DFT results

β-GaCuO2, -1.5% equibiaxial strain in (100), other strain components zero / DFT-PBEsol / lowest zone-centre optic mode frequency (negative when imaginary): 39.88 cm^-1
rhombohedral Zr5CN4 [R-3m, No. 166], at 4 GPa / DFT (LDA) / density of states within about 0.2 eV of the Fermi energy: 0.317 states/eV per atom
Ba4CuCrO6 [Cmcm] / DFT (r2SCAN) / net spin moment: 0.00 μB/atom
tetragonal AlSc4N5 [I4/mmm, No. 139] / SevenNet-l3i5 (machine-learned potential) (remark: without LO-TO splitting) / highest optical phonon frequency at Γ: 734 cm^-1
Co5Ni [P2/m], +1.5% biaxial strain in the (001) plane / DFT-PBEsol / maximum distance from Co to its first-shell neighbors: 2.493 Å / out-of-plane strain normal to (001): -0.811 %
orthorhombic NiRu3Si8 [Pmmm, No. 47] / DFT-PBEsol / density of states within about 0.4 eV of the Fermi energy: 0.391 states/eV per atom
orthorhombic CuSr2O3 [Immm, No. 71], under biaxial strain of -2.4% in the (001) plane / DFT-PBE / maximum distance from Cu to its first-shell neighbors: 1.997 Å / out-of-plane strain normal to (001): 1.673 %
hexagonal Y2SSe2 [P-6m2, No. 187], under biaxial strain of -1% in the (0001) plane / SCAN / energy difference ΔE with respect to the unstrained lattice: 3.333 meV atom⁻¹ / average of the two in-plane principal stresses (tension taken as positive): -1.773 GPa